RPBE//rev-vdW-DF2 run on step RuF5* → RuF4* + F* on Si-precovered CsCl-type RuSi(110) (Ru/Si termination, 14.4 Si nm⁻²), 0.97 nm² of surface per periodic cell (remark: no saddle was found on the path; further bonds break past the saddle) finished: peak energy of the proposed reaction pathway with respect to the gaseous reactant = -3.97 eV
RPBE-D3//r2SCAN+rVV10 run on O3 on clean anatase TiO2(001), coverage 0.78 per nm², reacted: split into O2 (on O and Ti) and O (on O and Ti), 1 O-O bond opened (remark: the real surface's reconstruction is left out; the surface is metastable, as it has a lower form; other products may be lower) finished: reactive adsorption energy from the gas (negative if exothermic) = -1.18 eV
r2SCAN-D4//ωB97X-D3(BJ) run on the reactant complex of the gas-phase abstraction Nb((CH3)3CN)(N(CH3)2)3 + CH3 → Nb(CH3C(CH2)(CH3)N)(N(CH3)2)3 + CH4, doublet (remark: not checked against measurements) finished: enthalpy change from the free reactants at 298 K = -4.5 kJ/mol
rev-vdW-DF2 run on Si2H6 adsorbed on Si-terminated CoSi2(111) precovered with 3.4 ethylcyclopentadienyl (EtCp) per nm², 1.49 nm² of surface per periodic cell (remark: this method missed its lab check on clean surfaces; the layer has a lower arrangement that the search missed) finished: adsorption energy E_ads (negative = bound) = -0.37 eV
r2SCAN+rVV10 run on WF6 on fluorinated h-La2O3(0001) (15.0 F/nm²), not dissociated, surface concentration 0.83E14 cm-2 (remark: one of several forms of this termination; the surface is metastable, as it has a lower form) finished: Q_Bader(adsorbate), net = -0.13 e, E_vac(after adsorption) − E_vac(before adsorption) = 0.33 eV
rev-vdW-DF2 run on atomic O adsorbate on the Ti(0001) slab, O at its most stable site, 1.9 atoms/nm² (remark: this method missed its lab check on pure metals; magnetic, but relaxed without spin) finished: reaction energy for H2O(g) → O(ads) + H2(g) (negative if exothermic) = -3.67 eV
r2SCAN-D4//rev-vdW-DF2 run on the sublimation In2(C5H10N)2(Me)4(s) → In2(C5H10N)2(Me)4(g) (C5H10N has SMILES [NH-]C1CCCC1), molecular crystal, space group P21, hypothetical packing copied from the Al analogue (remark: the same calculation in rev-vdW-DF2 missed its lab check on differences between like compounds; the real compound may be bridged, and far less volatile) finished: energy of sublimation in the static-lattice approximation = 117.2 kJ/mol, molar sublimation enthalpy Δ_subH_m(298 K) = 112.0 kJ/mol, D4 term of the sublimation energy excluding zero-point and thermal effects = 78.8 kJ/mol
r2SCAN+rVV10 run on Ag_2/m-HfO2(-111) with 2.3 terminal OH/nm² and 2.3 bridging OH/nm², lowest-energy isomer identified, without surface reaction (remark: this method missed its lab check) finished: energy per atom to break the cluster up completely into isolated adatoms on the surface = 0.92 eV, energy to remove one atom from the cluster as an isolated adatom = 1.83 eV, formation energy per atom with respect to bulk metal = 1.38 eV, per-atom atomisation energy of the adsorbed cluster into gas-phase atoms, leaving the clean slab = 1.79 eV
PBEsol on rescaled r2SCAN geometries run on Nb2N [P-31m], C trapped at a vacancy of N, the lowest of the inequivalent N sites, C next to 6 Nb, including the vacancy's formation, C taken from diamond, removed N referred to the pure element (remark: not checked against measurements) finished: solution energy without ZPE correction = 1.33 eV
r2SCAN on r2SCAN+rVV10 geometries run on (2×2)-O/Ru(0001) (0.25 ML, hcp hollow), O atom (in a molecule with no bond to the surface; bonded to C and Si) of intact adsorbed SiMe3(OMe), coverage = 0.99/nm2 finished: ground-state Bader charge of O = -1.36 e, net Bader charge of the core-ionized oxygen atom, core-hole charge included = -0.81 e, ΔN_Bader of the adsorbate (core-hole state minus ground state, overestimates charge transfer) = 0.28
transition-state theory on HSE06-D3(BJ)//r2SCAN+rVV10 run on α-cristobalite SiO2(101) with 4.9 single silanols per nm², etch step (*O)3Si(SH) + HF(g) + H2O(g) → (*O)3SiF + H2O(g) + H2S(g) (HF replacing SH, with H2O as the proton's relay), 1.63 nm² cell (remark: r2SCAN+rVV10 missed its lab check on barriers) finished: log₁₀[k(25 °C)/s⁻¹] for reaction from the adsorbed complex = -11.1, log₁₀[k(250 °C)/s⁻¹] for reaction from the adsorbed complex = -1.3, log₁₀[k(600 °C)/s⁻¹] for reaction from the adsorbed complex = 3.9
PBEsol on HSE06 geometries run on 4H-carborundum, N_i–Ti_Si complex, 4H polytype, charge +2, spin 1/2, on the quasi-cubic site of Si, about Cs symmetry, nucleus: Si with 4 C at 1.84 to 1.90 Å, 2.69 Å from the atom with the most spin, mean of 2 alike finished: Voronoi spin population of the atom = 0.058 electrons
DFT (PBEsol) run on hydroxylated bixbyite Y2O3(111) slab carrying 3.1 bridge-bonded OH per nm², band of the antisymmetric Mo-O stretch of O bonded to Mo and Y (2 modes per cell) at the reacting site after the step O-H* + MoO2Cl2 → O-MoO2Cl* + HCl, cell covering 1.9 square nanometres (remark: not checked against measurements; the product may have lower forms; rough, from few k-points) finished: in-plane IR intensity per cell (x + y) = 860 km/mol
rev-vdW-DF2 run on stack of α-In2Se3 (fourfold side down), α-In2Se3 (fourfold side down) and α-In2Se3 (fourfold side up) (bottom to top) in AbBcA BcCaB CbAaC stacking, atomic planes listed from the bottom, A/B/C for anions and a/b/c for cations (remark: not checked against measurements; rough, as the gap is nearly or fully closed; sensitive to the choice of valence shells) finished: binding energy per pair of adjacent layers = 17.40 meV/Å²
r2SCAN+rVV10 run on bare TiN(100), surface Ti atom (bonded to 5 N, and to O of the adsorbate; 0.1 Å below the adsorbate-free surface's top heavy atom; one of 3 alike) beside intact adsorbed Si(OEt)4, coverage 0.86 per nm² finished: length of the shortest titanium–nitrogen bond = 2.04 Å, max. Ti-N bond distance = 2.22 Å, titanium–oxygen bond distance to the adsorbate = 2.10 Å
DD-PBE0 on r2SCAN geometries run on single interstitial K atom in a-HfSiO4, midgap Fermi level (remark: not checked against measurements; a learned potential made the glass) finished: ground-state charge state = 1 e